DFT results

Formula & Case & Functional & Remark & Result \\
\hline
amorphous oxide of In and Ga in the atomic ratio 1:2 & In atom (with a share of the trapped electrons; neighbours O at 2.12, 2.15, 2.22 and 2.25 Å; nearest metal Ga at 2.64 Å; 3.7 Å from the defect) at interstitial H (charge -1; as a hydroxyl; nearest metals Ga at 2.4 Å, Ga at 2.5 Å, Ga at 2.8 Å, In at 2.9 Å and In at 3.2 Å) & r2SCAN ΔSCF & not checked against measurements; a learned potential made the glass; metals trap two of the electrons, and in HSE06 such forms are almost never as stable as charge +1; includes a lasting rearrangement of the glass; without the cell's charged background, about 0.2 eV higher per unit of positive charge & core-level In 3d binding-energy shift (relative to its element's mean in the defect-free film) -0.43 eV \\
amorphous InGaZnO4 of low density (5.24 g/cm³) & In atom (neighbours O at 2.13, 2.15, 2.16 and 2.32 Å; H at 1.75 Å; nearest metal Ga at 3.00 Å; 1.75 Å from the defect) at an O vacancy holding one H (charge -1; as H on metal; the missing O was bonded to 1 In, 1 Ga and 1 Zn; nearest metals Ga at 1.5 Å, Zn at 1.7 Å, In at 2.3 Å, Zn at 3.0 Å and Zn at 3.3 Å) & LAK ΔSCF on r2SCAN geometries & not checked against measurements; a learned potential made the glass; it may ionize in a larger cell; metals trap two of the electrons, and in HSE06 such forms are almost never as stable as charge +1; without the cell's charged background, about 0.2 eV higher per unit of positive charge & core-level In 3d binding-energy shift (relative to its element's mean in the defect-free film) -0.49 eV \\
amorphous InGaZnO₄ with an amorphous Al₂O₃ overlayer & In atom (bonded to 4 O at 2.08 to 2.29 Å and 1 In at 3.00 Å; 2.0 Å from the defect's centre; 6.0 Å into the amorphous InGaZnO4 from the other interface) at an O vacancy (charge 0; 6.4 Å into the amorphous InGaZnO4 from the interface) in a stack & r2SCAN ΔSCF on HSE06 geometries & atoms' shifts narrowly missed their lab check; one small model of the interface & core-level In 3d binding-energy shift (relative to the same atom without the defect) -0.34 eV \\
amorphous oxide of In and Ga in the atomic ratio 2:1 & In atom (neighbours O at 1.99, 2.06, 2.09, 2.22 and 2.52 Å; nearest metal Ga at 2.99 Å; 2.46 Å from the defect) at an O vacancy (charge +2; the missing O was bonded to 4 In; nearest metals In at 2.3 Å, In at 2.4 Å, In at 2.5 Å, In at 2.8 Å and In at 3.0 Å) & HSE06 ΔSCF on r2SCAN geometries & not checked against measurements; a learned potential made the glass; without the cell's charged background, about 0.2 eV higher per unit of positive charge & core-level In 3d binding-energy shift (relative to its element's mean in the defect-free film) 0.59 eV \\
amorphous 1:1:2 indium-gallium-zinc oxide & In atom (neighbours O at 2.07, 2.12, 2.15, 2.22, 2.26 and 2.52 Å; nearest metal Zn at 3.12 Å), defect-free, quenched sample 8 & HSE06 ΔSCF on r2SCAN geometries & not checked against measurements; a learned potential made the glass & core-level In 3d binding-energy shift (relative to its element's mean in the defect-free film) -0.05 eV \\
InP & Mg–Se complex (Mg_In–Se_P), charge 0, atom: In with 3 P at 2.54 Å and 1 Se at 2.70 Å, 2.7 Å from the defect & PBEsol ΔSCF on r2SCAN geometries & such values missed their lab check, which had only other elements; one k-point can split like atoms by about 0.3 eV & core-level In 3d binding-energy shift (relative to the perfect crystal) 0.27 eV \\
amorphous 2:1:3 indium-gallium-zinc oxide & In atom (with a share of the trapped electrons; neighbours O at 2.08, 2.22, 2.26, 2.45 and 2.46 Å; nearest metal Zn at 2.58 Å; 4.91 Å from the defect) at interstitial H (charge -1; as a hydroxyl; nearest metals Zn at 2.4 Å, Ga at 2.4 Å, Zn at 2.4 Å, Zn at 2.7 Å and Ga at 3.1 Å) & HSE06 ΔSCF on r2SCAN geometries & not checked against measurements; a learned potential made the glass; it may ionize in a larger cell; metals trap two of the electrons, and in HSE06 such forms are almost never as stable as charge +1; without the cell's charged background, about 0.2 eV higher per unit of positive charge & core-level In 3d binding-energy shift (relative to its element's mean in the defect-free film) -1.22 eV \\
amorphous In₃GaZn₂O₈ with an amorphous Al₂O₃ overlayer & In atom (bonded to 5 O at 2.04 to 2.48 Å; 4.1 Å from the defect's centre; 1.1 Å into the amorphous In3GaZn2O8 from the interface) at an O vacancy with added H (charge +3; 1.2 Å into the amorphous In3GaZn2O8 from the interface) in a stack & r2SCAN ΔSCF on HSE06 geometries & atoms' shifts narrowly missed their lab check; one small model of the interface; includes a wider rearrangement of the stack; atoms move off their sites; the passivant doesn't stay bonded at the defect; a final state kept from drawing electrons into an empty level & core-level In 3d binding-energy shift (relative to the same atom without the defect) 0.93 eV \\
amorphous 3:1:1 indium-gallium-zinc oxide & In atom (neighbours O at 2.12, 2.17, 2.19, 2.21 and 2.40 Å; H at 1.91 Å; nearest metal In at 3.12 Å; 1.91 Å from the defect) at an O vacancy holding two H (charge 0; as two H on metals; the missing O was bonded to 3 In and 1 Zn; nearest metals In at 2.1 Å, In at 2.1 Å, Zn at 2.3 Å, In at 2.5 Å and Zn at 2.9 Å) & HSE06 ΔSCF on r2SCAN geometries & not checked against measurements; a learned potential made the glass & core-level In 3d binding-energy shift (relative to its element's mean in the defect-free film) -0.01 eV \\
Ge & In–H complex (In_Ge–Hᵢ), at the measured lattice, charge 0, atom: In with 1 H at 1.88 Å and 3 Ge at 2.52 to 2.55 Å, part of the defect & HSE06 ΔSCF on r2SCAN geometries & such values missed their lab check, which had only other elements; one k-point can split like atoms by about 0.3 eV & core-level In 3d binding-energy shift (relative to In on Ge's site at charge -1) 0.76 eV \\
amorphous 3:2:1 indium-gallium-zinc oxide & random atom, defect-free & LAK ΔSCF on r2SCAN geometries & not checked against measurements; a learned potential made the glass & core-level In 3d binding-energy shift (relative to its element's mean in the defect-free film, mean over 16 sites) 0.05 eV; core-level In 3d binding-energy shift (relative to its element's mean in the defect-free film, lowest of 16 sites) -0.53 eV; core-level In 3d binding-energy shift (relative to its element's mean in the defect-free film, highest of 16 sites) 0.48 eV; scatter (1σ) of the core-level In 3d binding-energy shift (over 16 sites) 0.25 eV; core-level In 3d binding-energy shift (relative to its element's mean in the defect-free film, mean over the 7 sites where it's bonded to 5 O) 0.17 eV; core-level In 3d binding-energy shift (relative to its element's mean in the defect-free film, mean over the 8 sites where it's bonded to 6 O) -0.08 eV \\
amorphous In₃GaZn₂O₈ with an amorphous HfO₂ overlayer & In atom (bonded to 5 O at 2.04 to 2.34 Å; 2.2 Å from the defect's centre; 3.1 Å into the amorphous In3GaZn2O8 from the interface) at an O vacancy (charge +2; 4.0 Å into the amorphous In3GaZn2O8 from the interface) in a stack & PBEsol ΔSCF on HSE06 geometries & atoms' shifts narrowly missed their lab check; one small model of the interface; atoms move off their sites; the defect has rebonded away from its first site & core-level In 3d binding-energy shift (relative to the same atom without the defect) 0.43 eV; initial-state part of the In 3d shift (relative to the same atom without the defect) 0.43 eV; final-state (screening) part of the In 3d shift (relative to the same atom without the defect) 0.00 eV \\
amorphous oxide of In and Zn in the atomic ratio 1:2 & In atom (neighbours O at 2.02, 2.06, 2.11, 2.25 and 2.27 Å; nearest metal Zn at 3.14 Å; 2.31 Å from the defect) at an O vacancy (charge +2; the missing O was bonded to 2 In and 2 Zn; nearest metals Zn at 1.7 Å, In at 2.2 Å, In at 2.3 Å, Zn at 2.9 Å and Zn at 3.2 Å) & HSE06 ΔSCF on r2SCAN geometries & not checked against measurements; a learned potential made the glass; without the cell's charged background, about 0.2 eV higher per unit of positive charge & core-level In 3d binding-energy shift (relative to its element's mean in the defect-free film) -0.02 eV \\
amorphous oxide of In and Ga in the atomic ratio 3:1 & In atom (with a share of the trapped electrons; neighbours O at 2.14, 2.19, 2.22 and 2.32 Å; nearest metal In at 2.96 Å; 2.68 Å from the defect) at interstitial H (charge -1; as a hydroxyl; nearest metals Ga at 2.4 Å, In at 2.6 Å, In at 2.7 Å, In at 2.8 Å and In at 2.9 Å) & r2SCAN ΔSCF & not checked against measurements; a learned potential made the glass; metals trap two of the electrons, and in HSE06 such forms are almost never as stable as charge +1; includes a lasting rearrangement of the glass; without the cell's charged background, about 0.2 eV higher per unit of positive charge & core-level In 3d binding-energy shift (relative to its element's mean in the defect-free film) -0.26 eV \\
amorphous In-Ga oxide (In:Ga = 1:5) & In atom (with a share of the trapped electrons; neighbours O at 2.09, 2.18, 2.23 and 2.42 Å; nearest metal Ga at 2.58 Å; 3.24 Å from the defect) at an O vacancy holding one H (charge -1; as H on metal; the missing O was bonded to 3 Ga; nearest metals Ga at 1.7 Å, Ga at 1.8 Å, Ga at 2.2 Å, In at 3.2 Å and Ga at 3.4 Å) & LAK ΔSCF on r2SCAN geometries & not checked against measurements; a learned potential made the glass; metals trap two of the electrons, and in HSE06 such forms are almost never as stable as charge +1; without the cell's charged background, about 0.2 eV higher per unit of positive charge & core-level In 3d binding-energy shift (relative to its element's mean in the defect-free film) -0.30 eV \\
amorphous oxide of In and Ga in the atomic ratio 1:1 & In atom (neighbours O at 2.11, 2.14, 2.29, 2.31 and 2.35 Å; H at 1.80 Å; nearest metal Ga at 3.19 Å; 1.8 Å from the defect) at two interstitial H from a split H2 (charge 0; as one H on metal and a hydroxyl; the metals nearest to either H are In at 1.8 Å, Ga at 2.3 Å, In at 2.7 Å, In at 2.7 Å and In at 2.8 Å) & HSE06 ΔSCF on r2SCAN geometries & not checked against measurements; a learned potential made the glass & core-level In 3d binding-energy shift (relative to its element's mean in the defect-free film) -0.38 eV \\
amorphous 4:1:1 indium-gallium-zinc oxide & In atom (neighbours O at 2.07, 2.08, 2.13, 2.14 and 2.25 Å; nearest metal Ga at 3.16 Å), defect-free, quenched sample 6 & HSE06 ΔSCF on r2SCAN geometries & not checked against measurements; a learned potential made the glass & core-level In 3d binding-energy shift (relative to its element's mean in the defect-free film) 0.07 eV \\